r²SCAN with HSE06 band edges run on Ni2Ge/Cd2SeTe (110) (remark: this method failed a lab check: a barrier's change between two contacts on one III–V crystal; this method failed a lab check: a barrier's change between two nitrides or other such compounds on Si or Ge) finished: n-type Schottky barrier height = -0.08 eV, p-type Schottky barrier height = 1.17 eV
r²SCAN+rVV10 run on RbLuO2 (0001) with a Pr2O2S (0001) overlayer finished: work of separation per unit area = 0.21 J/m², shortest interatomic distance across the interface = 3.26 Å, potential step due to the interface dipole = 0.70 eV
dielectric-dependent PBE0 run on film of amorphous SiO2 on Ga2AsP (remark: a learned potential made the glass; this method failed its lab check) finished: calculated Eg of the dielectric = 9.830 eV
dielectric-dependent PBE0 run on film of amorphous Ti0.9Sm0.1O1.95 on Si (remark: a learned potential made the glass; this method failed its lab check; 4f levels left out) finished: calculated Eg of the dielectric = 4.751 eV
r²SCAN+rVV10 with HSE06 band edges run on R-3c RhF3(0001) on P212121 As2O5(101) finished: valence-band edge of the film above that of the substrate = 1.59 eV, conduction-band edge of the film above that of the substrate = 1.00 eV
r²SCAN+rVV10 with HSE06 band edges run on Mn2Au (001)/WSe2 (0001) (remark: this method failed a lab check: a barrier's change between two metals on one substrate) finished: n-type Schottky barrier height = 0.45 eV, p-type Schottky barrier height = 0.96 eV
r²SCAN+rVV10 run on P-3m1 SiTe2(01-11) on Pbam PbZrO3(011) (remark: this method failed a lab check: work of separation) finished: work of separation per unit area = 0.63 J/m²
HSE06+SOC run on In0.9375Ga0.0625As0.9375Sb0.0625/In0.9375Ga0.0625As0.8125P0.1875 on GaSb(001) finished: conduction-band edge of the second layer above that of the first layer = 0.096 eV, valence-band edge of the first layer above that of the second layer = 0.091 eV, calculated energy gap of the first layer = 0.173 eV, calculated energy gap of the second layer = 0.360 eV